Simulation summary

formula, case, theory, remark, atoms-in-molecules (AIM) charge on Al in the ground state [e], "Q_Bader of Al (final state, incl. core-hole charge) [e]"
clean Al(111), "surface Al atom (bonded to 8 Al, and to Pt of the adsorbate; level with the adsorbate-free surface's top heavy atom) beside reacted Pt(MeCp)Me3 (split into C3H9Pt (on Al) and C6H7 (on Al)), adsorbed at an areal density of 0.91/nm²", r2SCAN on r2SCAN+rVV10 geometries, other products may be lower, 0.55, -0.88